First-principles data

| crystal | case | theory | remark | Et − Ev (+1/0), a-In₂O₃ [eV] |
|---|---|---|---|---|
| In_Hf defect near the interface between amorphous HfO₂ and the amorphous In₂O₃ beneath it | 2.2 Å into the amorphous HfO2 from interface 1, at a site bonded to 6 O | TASK | one site in one model; a metastable level in HSE06; involves a charge at which the stack's own anions bond to each other; the same calculation in HSE06 missed its lab check | 0.70 |